minium (Pb3O4), Nb incorporated on the Pb sublattice (6-fold site), 1 in 12 / MS1 / theoretical highest occupied to lowest unoccupied eigenvalue gap 0.000 eV
ordered Mg0.125Zn0.875O (space group Cm, monoclinic), neutral Zn vacancy (site 1 of 7), 32-atom cell / r2SCAN meta-GGA / total magnetization of the cell 1.907 μ_B / max. atomic spin moment m_s 0.414 μ_B
wolframite WNiO4, Gd incorporated on the W sublattice, 1 in 4 / BLYP+U+SOC (remark: not the ground state; doubtful) / total magnetization of the cell 11.94 μ_B
Pt2TiMgSr (space group I-4m2, tetragonal), (100) face, 8.5 Å film / r2SCAN meta-GGA / ⟨d_NN⟩ 2.660 Å / film thickness (nucleus to nucleus) 6.710 Å / minimum atomic pair distance r_min 2.449 Å
Ti5GeSi2 (space group Fmmm, orthorhombic), neutral N interstitial, 32-atom cell / r2SCAN meta-GGA / maximum host-atom displacement 0.136 Å
SnCuAg (space group F-43m, cubic), In incorporated on the Ag sublattice, 1 in 8 / DFT-LDA (remark: doubtful: it includes the strain energy of another functional's geometry) / substitution energy -0.45 eV
La3Cu4Al4 (space group I-42m), Au substituting for Cu, 1 in 12 / r2SCAN meta-GGA / N(E) within ~0.4 eV of E_F 0.524 states/eV per atom
YNiB4 (space group I4/mmm), neutral Ni vacancy, 24-atom cell, from the pure elements / DFT (PBEsol) / formation energy E_f 2.95 eV
Lu2CaO4 (space group Fd-3m, cubic), neutral Lu vacancy, 28-atom cell / DFT (PBEsol) / total magnetization of the cell 3 μ_B / max. atomic spin moment m_s 0.374 μ_B
Pd5Sn (space group Cmmm) / HISS / theoretical energy band gap 0.00 eV
GaS2 (space group P-1, triclinic), two-dimensional structure, 2 layers / vdW-DF-cx / conduction band minimum below the vacuum level 3.80 eV
ordered Ba0.75Sr0.25Mg (space group P4/mmm, tetragonal) / HSE06 hybrid DFT / N(E) within ~0.4 eV of E_F 0.830 states/eV per atom
TiPd3Zn2 (space group P4/mmm), neutral Ti vacancy, 24-atom cell / DFT (PBEsol) / N(E) within ~0.4 eV of E_F 0.514 states/eV per atom / spin polarisation of the electronic states near the Fermi level 0.70 % / total magnetization of the cell 0.361 μ_B / max. atomic spin moment m_s 0.122 μ_B
RuCaO3, (001)-oriented film, about 8 Å thick / DFT-LDA / N(E) within ~0.2 eV of E_F 0.695 states/eV per atom / spin polarisation of the electronic states near the Fermi level -8.35 % / max. atomic spin moment m_s 1.106 μ_B
Ni2Co5Ru2Fe (space group Cm, monoclinic) / MACE-MPA-0 (machine-learned potential) / formation energy per atom 0.09 eV/atom
Sc2Zr6Si (space group Immm, orthorhombic) / r2SCAN meta-GGA / crystallographic density D_x 5.601 g/cm³ / ⟨d_NN⟩ 3.043 Å / lattice constant a 4.239 Å / b-axis length 9.595 Å / unit-cell edge length c 9.699 Å / average distance d_avg from Sc to the 12 nearest atoms 3.183 Å